Simulation summary

Calculations on a (110) slab of Ca-La-Zn compound CaLa2Zn (space group P4mm, #99) (7.7 Å film) with PBEsol yield a surface energy γ of 0.8 J/m2.
With r2SCAN, we obtain for the (100) Ba4SbTe2Cl surface (space group I4/mmm, #139) (3.4 Å film) a valence band maximum below the vacuum level of 3.1 eV.
With GAM, we obtain for the (110) surface of ZrV4Ru5 (space group P4/mmm) (6.3 Å film) a work function of 4.3 eV.
Calculations on Ba incorporated on the Cs sublattice (Ba(Cs)) in cesium potassium palladium hydride (CsKPdH4) (space group I-4m2, #119) (1 in 4) with PBEsol (remark: doubtful) yield a total magnetization of the cell of 0.182 Bohr magnetons and a largest atomic spin magnetic moment of 0.007 Bohr magnetons.
Calculations on a neutral vacancy on the As sublattice (V(As)) in Nb5B2As (space group Fmmm, #69) (32-atom cell) with HSE06 yield a near-Fermi-level density of states (DOS, window half-width ≈ 0.4 eV) of 0.326 states/eV per atom.
Calculations on a (11-20) slab of platinum nickel germanide (Pt2NiGe4) (space group R-3m, #166) (5.9 Å film) with PBEsol yield a work function of 4.7 eV.
Calculations on As incorporated on the O sublattice (As(O)) in a sheet of germanous oxide (25% As) with MGGAC (remark: doubtful) yield a work function of 4.3 eV.
With PBEsol, we obtain for Lu incorporated on the Ca sublattice (Lu(Ca)) in calcium hexafluoroplatinate(IV) (space group R-3, #148) (1 in 4) an energy of substitution of -0.6 eV.
Calculations on a neutral vacancy on the Ag sublattice (V(Ag)) in Mo-Ag compound Mo5Ag2 (space group I4/mmm, #139) (35-atom cell, Ag-rich) with r2SCAN+D3(BJ)+SOC (remark: doubtful: it includes the strain energy of another functional's geometry) yield a formation energy E_f of 0.9 eV.
Calculations on a (11-20) slab of Ba-Ir-Ni-Zn compound BaIrNiZn (space group R3m, #160) (4.3 Å film) with BEEF-vdW yield a work function of 3.7 eV.
With r2SCAN, we obtain for a (10-10)-cut slab of Sc-Au-Sn compound ScAuSn (about 8 Å thick (on the ordered crystal's own axes), with Ag for the outermost Au) a work function of 4.4 eV.
With vdW-DF2, we obtain for the (010) surface of AgH3NBr (space group P21/m) (8.9 Å film) (remark: doubtful: it includes the strain energy of another functional's geometry) a surface energy γ of 0.2 J/m2.
With r2SCAN+D3(BJ)-ATM, we obtain for CsRbBr2F2 (space group I4mm, #107) a calculated max. energy gap near E_F of 2.721 eV and a calculated energy gap between occupied and unoccupied states of 2.721 eV.
With HSE06, we obtain for a neutral Sr-on-Ba antisite defect (Sr(Ba)) (next to 1 Ba, 12 Mg and 3 Sr) in Ba-Sr-Mg compound Ba3SrMg8 (space group P3m1, #156) (36-atom cell) a near-Fermi-level density of states (DOS, window half-width ≈ 0.4 eV) of 0.672 states/eV per atom.
Calculations on a neutral vacancy on the Se sublattice (V(Se)) in rock-salt lead monoselenide (32-atom cell) with r2SCAN yield a total magnetization of the cell of 0.000 Bohr magnetons and a largest atomic spin magnetic moment of 0.000 Bohr magnetons.
Calculations on a (100) slab of Ta-Ru-Cu compound TaRuCu2 (space group I4/mmm, #139) (3.6 Å film) with r2SCAN+SOC yield a near-Fermi-level density of states (DOS, window half-width ≈ 0.2 eV) of 0.642 states/eV per atom.
With LDA, we obtain for the (11-20) Ge5SSe3Te surface (space group R3m, #160) (7.9 Å film) (remark: doubtful: it includes the strain energy of another functional's geometry) a surface energy γ of 0.4 J/m2.
With r2SCAN+SOC, we obtain for the Ti-Ir compound TiIr3 (space group P63/mmc, #194) a near-Fermi-level density of states (DOS, window half-width ≈ 0.4 eV) of 0.796 states/eV per atom.
With r2SCAN, we obtain for Li incorporated on the Hg sublattice (Li(Hg)) (next to 2 Se and 2 Te) in Cd2Hg4Se3Te3 (space group Cm, #8) (1 in 12) a cell length a of 7.738 Å, a b lattice parameter of 13.45 Å, a unit-cell parameter c of 7.762 Å, an average distance from the impurity site to the 4 nearest atoms of 2.637 Å and a volume change per atom of -1.580 %.
Calculations on Zn incorporated on the In sublattice (Zn(In)) in Pt-In compound Pt4In (space group C2/c, #15) (1 in 6) with r2SCAN yield a cell length a of 6.929 Å, a b lattice parameter of 14.02 Å, a unit-cell parameter c of 4.150 Å, an average distance from the impurity site to the 13 nearest atoms of 2.855 Å and a volume change per atom of -1.059 %.
With optB88-vdW, we obtain for a neutral Cu-on-Sc antisite defect (Cu(Sc)) in Sc-Ni-Cu compound ScNi4Cu (space group F-43m, #216) (24-atom cell, from the pure elements) (remark: doubtful: it includes the strain energy of another functional's geometry) a formation energy E_f of 3.0 eV.
Calculations on the (11-20) surface of Pb2SnSeTe2 (space group P3m1) (4.4 Å film) with SCAN yield an electron affinity χ of 3.5 eV.
Calculations on the (110) surface of MgTiAuAg (space group F-43m) (4.6 Å film) with GAM yield a work function of 3.9 eV.
With TASK, we obtain for a neutral vacancy on the W sublattice (V(W)) in FeWO4Cl (space group P4/nmm, #129) (28-atom cell) (remark: not the ground state) a total magnetization of the cell of 14 Bohr magnetons and a largest atomic spin magnetic moment of 3.090 Bohr magnetons.